CsCl-type nickel monoaluminide, shear strain of +6.75% between the [001] and [110] directions
functional: EAM (force field)
lowest ω_opt(Γ) (< 0 if imaginary): 285.6 cm^-1

SnSi7 [P3m1]
functional: HSE06
remark: doubtful
theoretical minimum vertical band gap: 0.574 eV